Q: What does r2SCAN+rVV10 with HSE06 band edges give for C_As in zinc-blende InAs (remark: this method missed its lab check)?
A: The most positive thermodynamically stable charge state is 0.00 e and the lowest charge state that is stable is -1 e.

Q: What does HISS give for an O vacancy in amorphous In-Ga-Zn oxide (In:Ga:Zn = 1:2:1) (171-atom sample no. 8) (remark: a learned potential made the glass; not checked against measurements; corrected for the glass's own relaxation)?
A: The long-range diffusion barrier relative to the most stable site, q = +2 is 1.42 eV.

Q: What does B3LYP-D4/C-PCM give for the aqueous cleavage of the Si-O bond of SiF2-O in the ring SiF2O(SiH2O)3 (a cluster model of SiO2) by HF2⁻ (3 further explicit waters, etchant at 1 mol/L, associative path) (remark: this method missed its lab check)?
A: The G(top) − G(bottom) at 25 °C for the two points that set the ωB97M-V barrier is 31.7 kJ/mol.

Task: estimate the r2SCAN+rVV10 result for antimony-doped GaN, rocksalt phase, doping level 4.17% of cation sites (zero stress, one Ga46Sb2N48 special quasirandom structure (SQS)) (remark: an electronic state is unsure).
Answer: effective coordination of Ga atoms 5.9, mean interatomic distance from Ga to its bonded neighbors 2.118 Å, effective coordination of Sb atoms 6.0, mean interatomic distance from Sb to its bonded neighbors 2.225 Å, effective coordination of N atoms 5.9 and mean interatomic distance from N to its bonded neighbors 2.122 Å

Task: estimate the HSE06 result for C migration by the interstitial mechanism in MgO (Fm-3m) (path: the lowest for long-range travel, charge +4) (remark: not checked against measurements).
Answer: minimum eigenvalue of ΔPij = Pij(saddle) − ⟨Pij(ground state)⟩, averaged over orientations, P being the elastic dipole tensor (positive for expansion) -8.5 eV, intermediate principal value of the saddle-point elastic dipole tensor relative to the orientation-averaged ground state (positive = expansive) 5.2 eV and largest principal value of the saddle-point elastic dipole tensor relative to the orientationally averaged ground-state dipole tensor (positive for lattice expansion) 18.8 eV

Q: What does r2SCAN-D4//ωB97X-D3(BJ) give for the gas-phase dissociative ionization e⁻ + Nb(NtBu)H3 → Nb(NtBu)H2 + H⁺ + 2 e⁻ (remark: not checked against measurements)?
A: The thermochemical threshold at 0 K is 16.58 eV.

Q: What does r2SCAN+rVV10//rev-vdW-DF2 give for the reaction Ir(CH3)(CO)3* → Ir(CO)3* + CH3* on Al/Ir-terminated IrAl(110) (remark: this method puts whole depositions too far uphill)?
A: The reaction energy at infinite separation of the adsorbed species is -0.10 eV.

Q: What does HSE06 give for B-doped wurtzite AlN with B on 20.8% of cation sites (zero stress, one Al38B10N48 special quasirandom structure (SQS))?
A: The c-axis longitudinal speed of sound under open-circuit conditions is 11.34 km/s.